amorphous InGaZnO4 (cooled at 270 K/ps), O atom (bonded to 1 In and 2 Zn; 3.54 Å from the defect) at interstitial H (charge -1; as a hydroxyl; nearest metals Zn at 2.5 Å, Ga at 2.6 Å, Zn at 2.6 Å, Ga at 2.8 Å and In at 2.8 Å)
functional: r²SCAN
remark: such values missed their lab check; a learned potential made the glass; it may ionize in a larger cell; metals trap two of the electrons, and in HSE06 such forms are almost never as stable as charge +1
electric quadrupole coupling constant C_Q of the O-17 nucleus: 5.07 MHz
quadrupolar asymmetry: 0.65

hexagonal cadmium monosulfide, Al(i) defect
functional: HSE
remark: a further charge may be stable; a lower state may be missing; this method missed its lab check
lowest stable charge state: 0.00 e

reaction Ru(PhEt)(chd)* → Ru(cyclo[C(CHCH3)CHCHCHCHCH])(chd)* + H* on Ru(0001) precovered with 5.0 H per nm², 1.59 nm² cell, PhEt: ethylbenzene, chd: 1,3-cyclohexadiene
functional: harmonic transition-state theory on rev-vdW-DF2
remark: this method missed its lab check on clean surfaces' barriers; the search may have missed a lower arrangement of the layer; may be too fast, as any rise to the separated fragments isn't counted
log₁₀ of the forward rate constant k_f (s⁻¹) at 200 °C: 11.0
log₁₀ of the forward rate constant k_f (s⁻¹) at 300 °C: 11.4
log₁₀ of the forward rate constant k_f (s⁻¹) at 400 °C: 11.7

fluorinated monoclinic HfO2(-111) surface at a F coverage of 18.3 nm⁻², reaction HfH* + F* + SiH4(g) → HfH2* + SiH3F(g) at a top Hf atom (originally bonded to already come out onto the surface, 6.3 Å from its site, and has 6 F), on a reconstructed surface, cell area 1.31 nm²
functional: rev-vdW-DF2//r2SCAN+rVV10
remark: not checked against measurements; the surface has many rebuilt forms, and lower ones may exist; the surface is metastable, as it has a lower form
reaction energy of the ligand uptake step: 0.86 eV

surface-fluorinated bixbyite In2O3(111) (F coverage: 3.4 atoms/nm²), ligand transfer F* + AlCl(CH3)2 → CH3* + AlFCl(CH3), which hands CH3 to a top In atom (originally bonded to 3 O and 3 F), in-plane supercell area: 1.78 nm2
functional: transition-state theory on RPBE//r2SCAN+rVV10
remark: r2SCAN+rVV10 missed its lab check on barriers; a higher saddle may lie on the way; the barrier may be largely the molecule's release from another site; the products lie above the transition state
log10(k/s⁻¹) from the adsorbed state at 150 °C: -7.5
log10(k/s⁻¹) from the adsorbed state at 250 °C: -3.7
log10(k/s⁻¹) from the adsorbed state at 350 °C: -1.2

reaction of Ni(CH2CHCH2)* with H* forming Ni* and CH3CHCH2* on Ni/Si-terminated NiSi(111)
functional: harmonic transition-state theory on optB88-vdW//rev-vdW-DF2
remark: the same calculation in rev-vdW-DF2 missed its lab check on barriers; the saddle is only one stage's, and another may be higher; DFT didn't follow the whole path
log10(k_f/s⁻¹) at 200 °C, per site at unit coverages: 0.0
log10(k_f/s⁻¹) at 300 °C, per site at unit coverages: 2.4
log10(k_f/s⁻¹) at 400 °C, per site at unit coverages: 4.1
log10 of the reverse rate constant in s⁻¹ at 300 °C, per site at unit coverages: 3.7

Ti2AlC (P63/mmc, No. 194)
functional: optB86b-vdW on r2SCAN geometries
E_f (against diamond): -0.77 eV per atom

amorphous In-Ga-Zn oxide (In:Ga:Zn = 4:1:1), O atom (bonded to 3 In and 1 Zn; 3.77 Å from the defect) at an O vacancy (charge 0; the missing O was bonded to 2 In, 1 Ga and 1 Zn; nearest metals Ga at 1.3 Å, In at 2.0 Å, In at 2.4 Å, Zn at 2.5 Å and In at 3.5 Å)
functional: LAK on r2SCAN geometries
remark: such values missed their lab check; a learned potential made the glass
electric quadrupole coupling constant C_Q of the O-17 nucleus: 2.87 MHz

YVB4 (Pbam), r2SCAN structure, axes c < a < b
functional: LAK + Boltzmann transport with a constant mean free path
remark: the same calculation in r2SCAN missed its lab check; so anisotropic that a polycrystal's value can lie far from the mean
apparent carrier concentration from the magnitude of the mean Hall coefficient at 295 K: 0.704 ×10²² cm⁻³
Hall-effect mobility at 295 K per nm of carrier mean free path: 2.11 cm²/Vs

rutile TiO2 supercell (8 formula units) with 1 Al substituting for Ti and 1 F for O, pseudomorphic (110) film on MoO2, lowest-energy arrangement identified, space group P1, parent rutile axes, a ≤ b
functional: LDA
remark: not checked against measurements
lattice parameter a: 4.700 Å
lattice constant b: 4.704 Å
lattice constant c: 2.758 Å
unit-cell volume per formula unit (V/Z): 30.47 Å3
maximum deviation from 90° of the angles between lattice vectors: 2.0 deg

rs-Al0.67Sc0.33N with 8.33 cation% Mg and 8.33 cation% Ti, relaxed lattice parameters and positions (zero stress), one Al24Sc16Ti4Mg4N48 SQS, no configurational averaging
functional: r²SCAN
remark: not checked against measurements
lattice parameter a: 4.256 Å

bare TiN(100), reaction Zr(NMe2)4 → C8H23N4Zr* + H* (by C-H scission, on the surface's metal atoms; Zr(NMe2)4 = tetrakis(dimethylamido)zirconium) at a full inhibitor layer of aniline (bound by aniline → C6H6N* + ½ H2; 4.5 per nm²), 1.78 nm² cell, gas at 10 Pa
functional: transition-state theory on optB88-vdW//r2SCAN+rVV10
remark: not checked against measurements; a higher saddle may lie on the way; an unconfirmed saddle; with estimated vibrations
log10 of the backward rate constant (s⁻¹) at 250 °C: 7.5
log10 of the reactive uptake coefficient at 250 °C: -31.8

dissociation step *COOH → *CO + *OH on the (110) facet of W
functional: rev-vdW-DF2
remark: this method missed its lab check
forward activation barrier from the adsorbed reactant: 0.38 eV

splitting of surface-bound Si2H6 into 2 surface-bound SiH3 fragments on rhodium(111) with a pre-existing chlorine coverage of 4.0 atoms per nm², periodic surface cell of 1.01 square nanometres
functional: rev-vdW-DF2
remark: not checked against measurements; it may split as it lands; an adsorbed state may be short-lived
reaction energy for separately adsorbed reactants and products: -3.34 eV

Zr adatom on Al-terminated D023 Al3Zr(112), ideal bulk truncation, energetically most favorable termination
functional: RPBE
remark: the same calculation in r2SCAN missed its lab check on pure metals' adatoms; a lower path may exist; uses lower magnetic states in which it wasn't relaxed
migration barrier perpendicular to [-110]: 1.83 eV
ΔE_f + ΔE_m for diffusive transport perpendicular to [-110], stoichiometric crystal at 300 °C: 3.44 eV

gas-phase reaction AuCl(C2H4) → AuCl + C2H4
functional: a collision-limit estimate on CCSD(T)//PBE0-D3(BJ)
remark: not checked against measurements
upper bound on log10(k∞/s⁻¹) at 200 °C: -4.0
upper bound on log10(k∞/s⁻¹) at 300 °C: -0.3
upper bound on log10(k∞/s⁻¹) at 400 °C: 2.4

Y–Ba pair (neutral atoms, isolated), vs. E_cm, classical scattering on the repulsive part of V(r), lowest state found
functional: scalar-relativistic CCSD(T)
remark: not checked against measurements; less sure, as one determinant describes the pair poorly
cross section for momentum transfer at an energy of 100 eV: 6.02 Å²
cross section for momentum transfer at an energy of 300 eV: 3.67 Å²
cross section for momentum transfer at an energy of 1000 eV: 1.94 Å²
cross section for momentum transfer at an energy of 3000 eV: 1.03 Å²

Sb(NMe2)3 adsorbed on α-cristobalite SiO2(101) with 4.9 single silanols per nm², coverage 0.61 per nm², reacted: SbC6H19N3 (with H from the surface, on O)
functional: rev-vdW-DF2//r2SCAN+rVV10
remark: the same calculation in r2SCAN+rVV10 missed its lab check; other products may be lower
reaction energy for chemisorption from the gas, with reaction at the surface (negative = exothermic): -1.23 eV

aqueous cleavage of the B-O bond of B(OH)2-OSi(OH)3 (a cluster model of borosilicate glass) by water (helped by ethylenediamine), 3 additional explicit water molecules, 1 M etchant, associative mechanism
functional: ωB97M-V/C-PCM//B3LYP-D4
remark: this method missed its lab check; the change with temperature is unreliable
log₁₀(k_TST/s⁻¹) per bond (80 °C, [etchant] = 1 M): 5.4

wurtzite zinc monoxide (P63mc, No. 186), V(Zn)–Cu(Zn) pair, charge 0, spin 3/2, about C1 symmetry, nucleus: O with 1 Cu at 1.82 Å and 2 Zn at 1.95 Å, 1.82 Å from the atom with the most spin
functional: HSE
remark: sensitive to the k-mesh
PAW-sphere p spin population of the atom: 0.371 electrons

clean TiN(100) versus amorphous Al2O3 with a surface OH density of 7.2 per nm², initial uptake of MoO2Br2 with no inhibitor, precursor partial pressure 10 Pa
functional: transition-state theory on r2SCAN+rVV10 (no better than guessing on published processes)
remark: this method missed its lab check on sticking probabilities; first steps on ideal surfaces, not a film's selectivity; one patch of a glass that a learned potential made; the slab has a lower form; this approach missed its lab check on selectivity; uptake on TiN(100) may be too high
log₁₀(r(TiN(100))/r(Al2O3)), T = 250 °C: 0.0
log₁₀(r(TiN(100))/r(Al2O3)), T = 400 °C: 0.0
log₁₀(r(TiN(100))/r(Al2O3)), T = 550 °C: 0.0

Li–F pair (neutral atoms, isolated), minimum-energy electronic state among those found
functional: scalar-relativistic r2SCAN
energy of the HOMO with the atoms 1.2 Å apart: -6.99 eV

substitutional Al on an Ga site with added H near the amorphous Al2O3/amorphous InGa3Zn2O8 interface, 0.3 angstroms inside the InGa3Zn2O8 (amorphous) from interface 1
functional: HSE
remark: one site in one model; not checked against measurements
E_b(H) referenced to H interstitial 5.5 Å inside a-InGa3Zn2O8, bound > 0, E_F = E_V of a-InGa3Zn2O8: -0.04 eV
binding energy (positive if bound) relative to interstitial H 5.5 Å into the amorphous InGa3Zn2O8, Fermi level at mid-gap of amorphous InGa3Zn2O8: -0.04 eV
E_bind (> 0 if bound) relative to interstitial H 5.5 Å into amorphous InGa3Zn2O8, E_F at CBM (a-InGa3Zn2O8): -0.04 eV

reaction (CH2SiH3)2(g) + e⁻ → SiH3CHCH2SiH3⁺(g) + H(g) + 2e⁻, parent molecule: 1,4-disilabutane
functional: CCSD(T)//ωB97X-D3(BJ)
remark: not checked against measurements
thermodynamic threshold (T = 0 K): 11.00 eV

amorphous Ga-Zn-O with Ga:Zn = 1:5, Zn atom (bonded to 4 O at 1.93 to 2.04 Å), non-defective cell, melt-quench realization 1
functional: LAK on r2SCAN geometries
remark: such values missed their lab check; a learned potential made the glass
⁶⁷Zn quadrupole coupling constant (C_Q): 21.1 MHz

monoclinic gallium sesquioxide, H(i)–Ca(Ga) pair, C1-symmetric defect at the 6-fold Ga site, q = 0
functional: HSE06 at r2SCAN's lattice
defect bond length d_H-O from a single-k-point calculation in the 80-site supercell: 0.998 Å
H···O separation between the defect's hydrogen atom and the nearest acceptor it points towards in the 80-site cell with a single k-point: 1.635 Å

gaseous TiF2(NMe2)2⁻, doublet, anion of: bis(dimethylamido)difluorotitanium
functional: ωB97X-D3(BJ)
center-to-ligand Ti-F separation: 1.883 Å
center-to-ligand Ti-N separation: 1.976 Å
θ(F–Ti–F): 114 deg
minimum bond angle θ(F–Ti–N): 109 deg
max. bond angle F-Ti-N: 111 deg
θ(N–Ti–N): 103 deg

amorphous Al2O3 with 7.2 OH per nm², reaction O-H* + Ru(tmm)(CO)3 → O-Ru(CO)3(tmm·H)* (Ru(tmm)(CO)3 = tricarbonyl(trimethylenemethane)ruthenium) at a full inhibitor layer of ethanol (bound by EtOH + OH* → C2H5O* + H2O; 5.4 per nm²), less one molecule per cell,, 1.11 nm² cell, gas at 10 Pa
functional: transition-state theory on HSE06-D3(BJ)//r2SCAN+rVV10
remark: not checked against measurements; one patch of a glass that a learned potential made; the product can fall back, so it assumes a further step that takes 1 s; the slab has a lower form; with estimated vibrations
log10 of the net turnover frequency in s⁻¹ at 150 °C, neglecting competing reactions: -36.4
log10 of the net turnover frequency in s⁻¹ at 250 °C, neglecting competing reactions: -32.1
log10 of the net turnover frequency in s⁻¹ at 350 °C, neglecting competing reactions: -29.2

SiBr3N(CH3)2 adsorbed on Si-terminated C54-TiSi2(111)
functional: r2SCAN+rVV10//rev-vdW-DF2
remark: the same calculation in rev-vdW-DF2 missed its lab check on binding energies
ΔG of adsorption at 200 °C and a pressure of 10 Pa, harmonic adsorbate model: 0.70 eV
ΔG of adsorption at 300 °C and a pressure of 10 Pa, harmonic adsorbate model: 0.99 eV
ΔG of adsorption at 400 °C and a pressure of 10 Pa, harmonic adsorbate model: 1.27 eV

native copper oxide, modeled as Cu2O(100) with 5.6 bridging OH groups per nm², versus amorphous SiO2 with 4.1 OH groups per nm², initial uptake of (benzene)(1,3-cyclohexadiene)ruthenium with no inhibitor, precursor partial pressure 10 Pa
functional: transition-state theory on HSE06-D3(BJ)//r2SCAN+rVV10 (no better than guessing on published processes)
remark: r2SCAN+rVV10 missed its lab check on sticking probabilities; first steps on ideal surfaces, not a film's selectivity; one patch of a glass that a learned potential made; the limits are for a further step that takes 1 s or no time; the slab has a lower form; this approach missed its lab check on selectivity; uptake on SiO2 may be too low; uptake on oxidised Cu is rough
lower limit of the base-10 logarithm of the rate of uptake on oxidised Cu relative to that on SiO2 at 150 °C: -9.8
lower limit of the base-10 logarithm of the rate of uptake on oxidised Cu relative to that on SiO2 at 250 °C: -7.7
lower limit of the base-10 logarithm of the rate of uptake on oxidised Cu relative to that on SiO2 at 350 °C: -6.3
upper limit of lg(R_Cu,ox/R_SiO2) at T = 150 °C: -6.6
upper limit of lg(R_Cu,ox/R_SiO2) at T = 250 °C: -2.5
upper limit of lg(R_Cu,ox/R_SiO2) at T = 350 °C: 0.3

the third transition state in the aqueous cleavage of the Si-O bond of Si(OSiH3)F2-OSiH3 (a cluster model of SiO2) by water (helped by H3PO4), 3 further explicit waters, etchant at 1 mol/L, associative path; at this point: H transfer
functional: B3LYP-D4/C-PCM
Si-O bond distance (bond to the leaving group): 1.828 Å
magnitude of the imaginary frequency ν‡: 571 cm^-1

β-trisilicon tetranitride, Ag(Si) defect, charge -3, atom: N with 2 Si at 1.62 Å and 1 Ag at 2.24 Å, 2.2 Å from the defect
functional: PBEsol ΔSCF on r2SCAN geometries
remark: such values missed their lab check
N 1s binding energy shift with respect to the corresponding site in the pristine bulk: -3.41 eV
N 1s XPS chemical shift vs. the mean of all nitrogen sites in the defect-free crystal: -3.69 eV